First-principles data

We ran PET-MAD-S 1.6+D3(BJ) (machine-learned potential) on MgPb2I6 in C2/m (+3% uniaxial strain along [010]) and found that its mean atomic volume is 41 Å3/atom. When HfZnGa2 in P4/mmm (using the TiZnGa2 cell parameters) is calculated with MS2, the electronic DOS in a window of about ±0.2 eV centered on the Fermi energy is 0.224 states/eV per atom and the Fermi velocity averaged over the Fermi surface is 9.518 10⁵ m/s. We ran rVV10 on Pd3Nb2O8 in P-1 (remark: doubtful) and found that its directionally averaged hole effective mass (harmonic mean) is 1.613 m_e. When K2MnCl4Br2 in I4/mmm (+2.4% biaxial strain in the (001) plane, other dimensions held) is calculated with PBEsol+DMFT, the max. long-lived d moment (PM state) is 3.304 μB and the largest instantaneous d-shell magnetic moment is 3.512 μB. In the lab, GeSb4Te7 (amorphous) shows an optical gap of 0.5 eV (film, optical transmission). When trigonal GST147 ([1-100] axis strained by +2.4%, remaining dimensions unchanged) is calculated with HISS, the computed E_gap is 0.6 eV. When Ta2Nb2CN in P3m1 (-2% biaxial strain in the (0001) plane) is calculated with r2SCAN+SOC, the computed E_gap is 0.0 eV. When Zr3NbZn2 in P4/mmm is calculated with DFT-PBEsol, the elastic stiffness constant C33 is 137.0 GPa, the elastic stiffness constant C44 is 63.99 GPa, the direction-averaged ωp is 4.456 eV, the intraband plasma frequency ωp (E ∥ ab) is 5.001 eV, the free-carrier plasma energy in the c direction is 3.089 eV and the direction-averaged resistivity scaling figure of merit (ρ0λ) is 10.56 10⁻¹⁶ Ω m². When Mg2Cd2HgTe5 in Imm2 is calculated with DFT-HSE06, the computed E_gap is 1.8 eV. When NaYRuH6 in F-43m is calculated with N12, the me* is 0.65 m_e. When VNi6Bi in P4/mmm is calculated with SevenNet-0 (machine-learned potential), the wavenumber of the lowest-lying optical phonon at the Brillouin zone centre (negative if imaginary) is 77.34 cm⁻¹. When Sc4Au4Cu3Ag in I4mm is calculated with PET-MAD-S 1.6 (machine-learned potential), the bulk elastic modulus is 109 GPa. When MgLaSn2 in P4/mmm is calculated with DFT-HSE06, the elastic stiffness constant C33 is 108.1 GPa, the elastic stiffness constant C44 is 33.34 GPa, the Poisson's ratio νH in the Hill approximation is 0.275, the polycrystalline longitudinal elastic wave velocity vl is 3.901 km/s, the transverse acoustic velocity vT in polycrystalline form is 2.172 km/s and the Debye temperature derived from elastic moduli is 241.0 K.